Calculated properties

crystal & symmetry & theory & result \\
\hline
V₂IrPt₈ & C2/m & r2SCAN with spin–orbit coupling & magnetic anisotropy constant 4.66 MJ/m³; magnetic anisotropy energy 2.4 meV per magnetic atom; spin magnetisation 0.12 T \\
beta-KrF2 & P42/mnm & r2SCAN+rVV10 & volume 19.2 Å³ per atom \\